When an ordered monolayer of the thiol C11H24OS (R-SH → RS* + ½ H2, R = 11-hydroxyundecyl) on bare Cu(111) (4.55 molecules per nm², 1 per cell) is calculated with BEEF-vdW on rev-vdW-DF2 geometries (remark: not checked against measurements; without the metal adatoms that real thiolates bind), the ΔE_rxn per molecule (vs uncoated surface + gas, negative if favourable) is -1.48 eV.